Within r2SCAN+rVV10, C15H11NO2S [P-1] is found to have a hole mass (at 2° from a) of 4.5 m_e and a hole mass (at 6° from [01−1]) of 43 m_e.
CsC6HO4Cl2·2H2O [P21/c] was studied in r2SCAN+rVV10, where its hole mass (along b) equals 9.1 m_e and its hole mass (at 24° from [101]) equals 32 m_e.
Within r2SCAN+rVV10, LiPb2GaBr6 [R3] is found to have a hole mass (in the ab plane) of 4.0 m_e and a hole mass (along c) of 1.5 m_e.
HoAcO3 [Pnma] was studied in r2SCAN, where its hole mass (along c) equals 2.1 m_e, its hole mass (along a) equals 4.0 m_e and its hole mass (along b) equals 4.7 m_e.